Computed values

Q: What does DFT-r2SCAN give for MgNi4Rh (F-43m)?
A: The DOS at the Fermi level is 1.27 per eV per atom.

Q: What does DFT-r2SCAN give for CuMnSb₂ (No. 38)?
A: The DOS at the Fermi level is 0.45 per eV per atom.

Task: estimate the DFT-r2SCAN result for Fe₇Ta₆ mu phase.
Answer: DOS at the Fermi level 0.78 per eV per atom

Task: estimate the DFT-r2SCAN result for CrMn₃V₂ (No. 123).
Answer: DOS at the Fermi level 0.33 per eV per atom

Q: What does DFT-r2SCAN give for TaW₇ (No. 123)?
A: The DOS at the Fermi level is 0.31 per eV per atom.

Task: estimate the DFT-r2SCAN result for Ti2Rh (I4/mmm).
Answer: DOS at the Fermi level 0.40 per eV per atom

Task: estimate the DFT-r2SCAN result for Fe₃Ni₂Pt₄ (No. 12).
Answer: DOS at the Fermi level 0.57 per eV per atom

Q: What does DFT-r2SCAN give for Ni2Cu2AuZn2 (C2/m)?
A: The DOS at the Fermi level is 0.46 per eV per atom.

Task: estimate the r2SCAN+rVV10 result for Ag2MgCl5 (C2/m).
Answer: DOS at the Fermi level 0.33 per eV per atom

Q: What does DFT-r2SCAN give for GaGe₅La₈ (No. 82)?
A: The DOS at the Fermi level is 0.55 per eV per atom.

Task: estimate the DFT-r2SCAN result for AcHPdSb (No. 156).
Answer: DOS at the Fermi level 0.24 per eV per atom

Q: What does DFT-r2SCAN give for Ti2Pd9Zn (P4/mmm)?
A: The DOS at the Fermi level is 0.57 per eV per atom.

Q: What does DFT-r2SCAN give for Ta3NbMn2 (P4/mmm)?
A: The DOS at the Fermi level is 0.46 per eV per atom.

Q: What does DFT-r2SCAN give for Cu2Ag8In (C2/m)?
A: The DOS at the Fermi level is 0.27 per eV per atom.

Q: What does DFT-r2SCAN give for Y2Ga3Sn (Pmm2)?
A: The DOS at the Fermi level is 0.30 per eV per atom.

Q: What does DFT-r2SCAN give for AuMg₈Rh₂ (No. 12)?
A: The DOS at the Fermi level is 0.33 per eV per atom.